* tetragonal CuAl2 (space group No. 140), free-standing (101) nanofilm (thickness 0.75 nm), slab of 12 atomic layers cleaved to leave Al 0.34 Å above the underlying Cu plane on each face, upper face carrying an ordered array of 4.3 F adatoms per nm²: DFT (r2SCAN) (remark: not checked against measurements) adsorption energy per F atom (against ½ F2, negative if bound, without zero-point energy) -4.41 eV